First-principles data

O_i near the SiO2/4H-SiC interface on the polar c-plane faces, 5.0 Å into a-SiO2 from interface 2 (C-face 4H-SiC(000-1)/SiO2), coordinated by 2 Si in charge state 0, by 2 Si in charge state -2 | HSE06 (remark: one site in one model; its depth differs with its charge) | integrated spin density in charge state -1 1 μ_B | nearest-neighbor distance of the O atom, to Si, charge state -1 1.584 Å | IAO charge on the oxygen atom (q = -1) -0.89 e | Hirshfeld spin population of the most spin-polarized atom, O, charge state -1 0.82 μ_B